Crystal  Space group  Case  Theory  Remark  Result
Cr₃V₅ (110) surface  P4/mmm, tetragonal  8.2-Å-thick slab  hybrid DFT (HSE06)  -  DOS within ~0.2 eV of EF 0.656 states/eV per atom
CHfSZr  R3m, rhombohedral  neutral antisite Zr on the Hf sublattice, 28-site supercell  hybrid DFT (HSE06)  doubtful  DOS within ~0.4 eV of EF 0.139 states/eV per atom